At the r²SCAN+rVV10 with dielectric-dependent hybrid r²SCAN band edges level, CuGaSe₂ (110) covered by AlAs (110) shows a hole barrier from AlAs into CuGaSe₂ of -0.31 eV.
At the r²SCAN+rVV10 with HSE06 band edges level, Fd-3m ZnGa2O4(110) on F-43m CdS(110) shows a hole barrier from ZnGa₂O₄ into CdS of -1.37 eV and an electron barrier from CdS into ZnGa₂O₄ of 0.94 eV.
According to r²SCAN+rVV10 with HSE06 band edges, SiO₂ (001) (I4̄2d) covered by rhombohedral Al₂O₃ (011̄2) has a hole barrier from Al₂O₃ into SiO₂ of 0.99 eV and an electron barrier from SiO₂ into Al₂O₃ of 1.35 eV.
At the r²SCAN+rVV10 with HSE06 band edges level, Cu₂ZnSiTe₄ (001) covered by HfS₃ (001) shows a hole barrier from HfS₃ into Cu₂ZnSiTe₄ of -1.55 eV and an electron barrier from Cu₂ZnSiTe₄ into HfS₃ of -0.49 eV.
At the r²SCAN+rVV10 with HSE06 band edges level, TiO₂ (101) (I4₁/amd) covered by AlGaN₂ (100) [wurtzite (11-20)] shows a hole barrier from AlGaN₂ into TiO₂ of 1.88 eV and an electron barrier from TiO₂ into AlGaN₂ of 2.68 eV.
At the r²SCAN+rVV10 with HSE06 band edges level, hexagonal BN (0001) covered by Ca₄As₂O (001) shows a hole barrier from Ca₄As₂O into BN of 3.34 eV and an electron barrier from BN into Ca₄As₂O of -0.32 eV.
According to r²SCAN+rVV10 with HSE06 band edges, I4/mmm CsAuCl3(112) on Fd-3m La2Zr2O7(110) has a hole barrier from CsAuCl₃ into La₂Zr₂O₇ of 0.77 eV and an electron barrier from La₂Zr₂O₇ into CsAuCl₃ of -3.93 eV.
According to r²SCAN+rVV10 with HSE06 band edges, Fd-3m Si(100) on P-4m2 InGaP2(100) [zincblende (110)] has a hole barrier from Si into InGaP₂ of 0.37 eV and an electron barrier from InGaP₂ into Si of -0.29 eV.